Simulation summary

## cubic KTaO₃, -2% [111] uniaxial strain
PET-OMAD-S (machine-learned potential) results
strain energy per atom: 3.882 meV/atom
uniaxial stress σ (positive in tension): -4.932 GPa